With r²SCAN+rVV10, we obtain for the (11-20) CdGa4As4S surface (space group R3m) an IP of 5.3 eV.
Calculations on the (010) Na4Mn2O5 surface (space group Fddd) with DFT (r2SCAN) yield an IP of 3.0 eV.